At the rev-vdW-DF2 level, WBr5 adsorbed on Si-terminated tetragonal WSi2(112) precovered with 3.2 N(CH3)2 per nm² (simulation cell of 1.24 nm² in the surface plane) shows a shortest bond from adsorbate W to surface Si of 2.46 Å, a shortest bond from adsorbate Br to surface Si of 2.48 Å, a shortest bond from adsorbate Br to surface W of 2.96 Å and a longest W-Br bond length within the adsorbate of 2.66 Å.